Simulation summary

- AlB2-type ZrB2 (P6/mmm): PET-OMAD-S (machine-learned potential) (remark: without LO-TO splitting) top zone-centre optical mode 740 1/cm
- wurtzite ZnO, external pressure of 4 GPa: GGA-PBEsol second-order elastic constant C13 132.3 GPa, second-order elastic constant C33 229.2 GPa, second-order elastic constant C44 32.33 GPa, polycrystalline Poisson's ratio ν (Hill average) 0.398, vL (polycrystal) 6.015 km/s, transverse sound velocity vt of the polycrystalline aggregate 2.475 km/s; vs measured: ZnO (P63mc) at ambient pressure: C33 210.9 GPa (single crystal), transverse speed of sound 2.86 km/s (298 K); ZnO (hexagonal, P63mc) at ambient pressure: C44 42.5 GPa (single crystal, 293 K); ZnO (hexagonal, point group 6mm, P63mc) at ambient pressure: longitudinal speed of sound 6400 m/s (single crystal, extensional mode); ZnO (wurtzite, P63mc) at ambient pressure: C13 106 GPa (single crystal); ZnO (zincite, P63mc) at ambient pressure: Poisson's ratio 0.357
- ordered Cd0.75Hg0.25S (P-43m): GGA-PBEsol mean atomic volume 25 Å³/atom
- HfTi (P4/mmm): GGA-PBEsol mean atomic volume 19 Å³/atom
- AlVC2 (R-3m): PET-OMat-S (machine-learned potential) mean atomic volume 9 Å³/atom
- SnP3 (R-3m): GGA-PBEsol electron-phonon resistivity at 300 K 36 μΩ·cm
- TiAgAl2 (P-6m2): PET-MAD-S 1.6 (machine-learned potential) lowest optical phonon frequency at Γ (imaginary shown as negative) 82.18 1/cm
- ordered Ge0.125Si0.875 (P3m1): PET-OMAD-S (machine-learned potential) bulk modulus 83 GPa